Within PBE, Bi2 O2 Se1(100) surface (I4/mmm) (3.9 Å thin film) is found to have an ionization potential of 4.97 eV. In experiments on Bi2 O2 Se1 (I4/mmm), the ionisation energy is 5.1 eV (n-type, valence band level).

Within r2SCAN0, Al1 Ga1 N6 Sc4(010) surface (C2/m) (13.8 Å thin film) is found to have an ionization potential of 4.19 eV.